When Au₂Ca [Imma, orthorhombic] (lattice parameters set to CaZn₂ values) is calculated with optB88-vdW, the N(E) within ~0.2 eV of E_F is 0.347 states/eV per atom.
When CdBeGeO₄ [I4̄, tetragonal] is calculated with HSE06, the reciprocal of the direction-averaged inverse hole effective mass is 1.734 m_0.
We ran PBEsol+DMFT on Fe₂YSiP [I4mm, tetragonal] and found that its largest lasting magnetic moment of any d shell in the paramagnetic regime is 0.176 μ_B, its max. instantaneous d moment is 1.664 μ_B and its quasiparticle mass enhancement is 1.277.
We ran N12 on InZrY [I4mm, tetragonal] and found that its calculated band gap is 0.00 eV.
When γ-cuprous bromide [F4̄3m, cubic] (at 1 gigapascals) is calculated with DD-r2SCANH, the calculated band gap is 1.79 eV. Experiment gives CuBr (F-43m) at ambient pressure a band gap of 2.94 eV (298 K).
When Ga₂CdZnZr₈ [P422, tetragonal] is calculated with PET-OMAD-S (machine-learned potential), the Voigt–Reuss–Hill shear modulus is 36.52 GPa, the modulus of elasticity (Hill average) is 97.36 GPa, the highest phonon frequency at q = 0 for the cell used in the calculation is 234.0 cm-1, the ΔH_mix relative to Zr₄ZnGa (I422) and Zr₄CdGa (I422) is -4.764 meV per atom, the Hill-averaged Poisson ratio is 0.333 and the longitudinal sound velocity v_l (polycrystalline) is 4.502 km/s.
When MgLiSeCl [R3m, rhombohedral] is calculated with PET-OMAD-S (machine-learned potential), the min. optical phonon freq. at Γ (imag. as negative) is 60.36 cm-1, the average κ_L at room temperature is 3.722 W/mK, the in-plane (⊥ c) lattice thermal conductivity at room temperature is 4.204 W/mK, the lattice thermal conductivity parallel to c (300 K) is 2.758 W/mK and the mean κ_lat of the monoisotopic crystal at room temperature is 3.796 W/mK.
We ran rVV10 on Sc₂Cl₂I₃Br [P1, triclinic] and found that its formation enthalpy is -1.92 eV/atom.
We ran HSE06 on Mn₂MgP₂ [P3̄m1, trigonal] and found that its N(E) within ~0.2 eV of E_F is 0.043 states/eV per atom, its spin polarization near the Fermi level is 5.24 % and its maximum spin magnetic moment on a single atom is 4.494 μ_B.
We ran r2SCAN on CdBa₂TeO₆ [R3̄, rhombohedral] (ε_biax = +3.6% in the (0001) plane) and found that its min. optical phonon freq. at Γ (imag. as negative) is 91.56 cm-1, its average high-frequency dielectric constant is 4.215 and its direction-averaged n(0) is 2.053.
When stannite HgCu₂SiTe₄ [I4̄2m, tetragonal] is calculated with PET-OMAD-S (machine-learned potential), the B_0 is 54 GPa.
We ran PBEsol on Cu₂CaSiTe₄ [I4̄2m, tetragonal] and found that its formation enthalpy is -0.35 eV/atom.
When CuYS₂ [P2/m, monoclinic] is calculated with PBEsol (remark: doubtful), the average high-frequency dielectric constant is 8.950 and the direction-averaged n(0) is 2.992.
When PtPd₂V [P4/mmm, tetragonal] (ε_biax = -2.4% in the (100) plane) is calculated with PBEsol (remark: without LO-TO splitting), the highest-frequency Γ mode without LO–TO splitting is 237 cm-1.
We ran MACE-MPA-0 (machine-learned potential) on Nb₃TaAs₂P₂ [Cm, monoclinic] (ε_biax = -3.6% in the (001) plane) (remark: without LO-TO splitting) and found that its highest-frequency Γ mode without LO–TO splitting is 362 cm-1.
When Hg₂Cd₄Se₂TeS₃ [C2, monoclinic] is calculated with HSE06, the shortest Cd–neighbor distance in the first coordination shell is 2.561 angstrom and the longest Cd–X distance (X = first-shell neighbor) is 2.795 angstrom.
We ran HSE06 on Zr₃Mg₂O₈ [C2/m, monoclinic] and found that its calculated min. direct gap is 5.699 eV.
When Al₄C₂SSe [I4̄, tetragonal] is calculated with r2SCAN+rVV10, the electron effective mass is 0.31 m_0.
When Ge2STe3 [Cm] (-0.8% biaxial strain in the (001) plane) is calculated with rVV10 (remark: without LO-TO splitting), the highest-frequency Γ mode without LO–TO splitting is 341 cm-1.
We ran r2SCAN on PtNi [R3̄m, rhombohedral] (ε_biax = +0.75% in the (101̄0) plane) and found that its min. optical phonon freq. at Γ (imag. as negative) is 126.9 cm-1.
We ran LDA on GeSi₄C [Cm, monoclinic] and found that its B_0 is 117 GPa.
When VW₃ [Cmmm, orthorhombic] is calculated with SevenNet-l3i5 (machine-learned potential) (remark: without LO-TO splitting), the highest-frequency Γ mode without LO–TO splitting is 268 cm-1.
We ran PBEsol on NbTaK₂O₆ [Imm2, orthorhombic] (+2% equibiaxial strain in (010), other strain components zero) (remark: without LO-TO splitting) and found that its highest-frequency Γ mode without LO–TO splitting is 870 cm-1.
When ScCd₂NaSe₃S [Cm, monoclinic] is calculated with r2SCAN, the formation enthalpy is -1.20 eV/atom.